- α-cristobalite SiO₂(101) surface with 4.9 single silanols/nm², etch step (*CH2)SiF3 + HF(g) + NH3(g) → *CH3 + NH3(g) + SiF4(g) (HF breaking the last Si-C back bond, with NH3 as the proton's relay), supercell cross-section 1.63 nm²: r2SCAN+rVV10 (remark: this method missed its lab check on barriers; a barrierless path may exist; a higher saddle may lie on the way; the saddle covers only a later part of the step; the saddle covers only part of the step) activation energy of the reverse reaction starting from the adsorbed products 1.51 eV
- otherwise clean Si₀.₅Ge₀.₅(001)-2×1 with its in-plane lattice constant fixed to that of Si (strain −2.0%), reaction GaCl2* → GaCl* + Cl* (decomposition of an adsorbed fragment; the group's Cl moves to a surface Ge atom that is two bonds from its site, and its Ga atom bonds to a surface Si atom that is two bonds from its site) at the two atoms of one dimer (Si-GaCl2 and Si-Cl), periodic surface cell, 2.36 nm²: HSE06-D3(BJ)//r2SCAN+rVV10 (remark: r2SCAN+rVV10 missed its lab check on barriers; may be too high, as neighbouring dimers tilt alike at a saddle; one random arrangement of the alloy; other bonds change too; the saddle may be that of another motion; the surface rearranged as it relaxed) reverse reaction barrier 0.50 eV